| formula | space group | functional | remark | result |
|---|---|---|---|---|
| MgBa4 | C2/m | DFT (r2SCAN) | - | largest atomic magnetic moment 0.16 Bohr magnetons; μ_0M_s 0.00 T; magnitude of the spin polarisation P at the Fermi energy 36 % |
| Co3Ga4P6O24 | P-1 | r2SCAN+U | the magnetic order is undecided | largest atomic magnetic moment 2.63 Bohr magnetons; μ_0M_s 0.09 T; energy change from FM to the most stable non-FM ordering -2 meV per magnetic atom |
| ReGaCa2O6 | P21/c | DFT (r2SCAN) | - | largest atomic magnetic moment 0.91 Bohr magnetons; μ_0M_s 0.21 T; magnitude of the spin polarisation P at the Fermi energy 100 %; energy change from FM to the most stable non-FM ordering 11 meV per magnetic atom |
| FeNd3O6 | Cmc21 | DFT (r2SCAN) | 4f moments left out; the magnetic order is undecided | largest atomic magnetic moment 3.63 Bohr magnetons; μ_0M_s 0.39 T; energy change from FM to the most stable non-FM ordering 1 meV per magnetic atom |
| ZnZr6N | R-3 | DFT (r2SCAN) | the magnetic order is undecided | largest atomic magnetic moment 0.07 Bohr magnetons; μ_0M_s 0.09 T; magnitude of the spin polarisation P at the Fermi energy 9 %; energy change from FM to the most stable non-FM ordering 3 meV per magnetic atom |
| Nb12CoBi3O36 | P1 | DFT (r2SCAN) | the magnetic order is undecided | largest atomic magnetic moment 2.77 Bohr magnetons; μ_0M_s 0.07 T; energy change from FM to the most stable non-FM ordering 0.0 meV per magnetic atom |
| FeCuBi2O6 | R3 | hybrid DFT (HSE06) | - | largest atomic magnetic moment 3.86 Bohr magnetons; μ_0M_s 0.29 T; energy change from FM to the most stable non-FM ordering 107 meV per magnetic atom |
| Rh4Pu2Li3 | P-3m1 | DFT (r2SCAN) | - | largest atomic magnetic moment 4.33 Bohr magnetons; μ_0M_s 0.73 T; magnitude of the spin polarisation P at the Fermi energy 93 %; energy change from FM to the most stable non-FM ordering 13 meV per magnetic atom |
| Al3CuSc6 | C2/m | DFT (r2SCAN) | - | largest atomic magnetic moment 0.24 Bohr magnetons; μ_0M_s 0.00 T; magnitude of the spin polarisation P at the Fermi energy 0.00 %; energy change from FM to the most stable non-FM ordering -24 meV per magnetic atom |
| Ti15LuO32 | P-4m2 | r2SCANh | the magnetic order is undecided | largest atomic magnetic moment 0.20 Bohr magnetons; μ_0M_s 0.02 T |
| PtZn3Cd8Te12 | P1 | r2SCAN+rVV10 | - | largest atomic magnetic moment 0.61 Bohr magnetons; μ_0M_s 0.00 T; energy change from FM to the most stable non-FM ordering -46 meV per magnetic atom |
| NiMn3Zr2 | R-3m | DFT (r2SCAN) | - | largest atomic magnetic moment 3.23 Bohr magnetons; μ_0M_s 0.90 T; magnitude of the spin polarisation P at the Fermi energy 14 %; energy change from FM to the most stable non-FM ordering 37 meV per magnetic atom |